DFT results

MACE-MPA-0 (machine-learned potential) run on PtIrSi2 (space group Pmn21, no. 31) finished: enthalpy of formation = -0.7 eV/atom
DFT (PBE) run on YSc2In2N5 (space group Cmcm, no. 63) finished: enthalpy of formation = -0.9 eV/atom
r2SCAN+rVV10 run on In4TeSeS2 (space group P3m1, no. 156) (remark: doubtful: it includes the strain energy of another functional's geometry) finished: enthalpy of formation = -0.6 eV/atom
RPBE run on HfTiN2 (space group P-6m2) (remark: doubtful: it includes the strain energy of another functional's geometry) finished: enthalpy of formation = -1.4 eV/atom